Computed values

PBE+D3(BJ) run on zinc metagermanate (ZnGeO3) (space group C2/c), +3.6% uniaxial strain along [001], other dimensions held finished: computed minimum vertical band gap = 2.184 eV
PBE+U run on Co2Ta2VO8 (space group C2/c) finished: lattice parameter a = 19.39 Å, unit-cell edge length b = 5.993 Å, unit-cell edge length c = 5.249 Å, cell angle beta (conventional cell) = 90.40 degrees
GFN1-xTB (tight binding) run on W2Mo2SSe7 (space group P3m1) finished: volume per atom = 19.0 A^3/atom
HSE06@PBE run on TaNbO5 (space group Pmn2_1), -1.5% biaxial strain in the (010) plane finished: computed minimum vertical band gap = 4.889 eV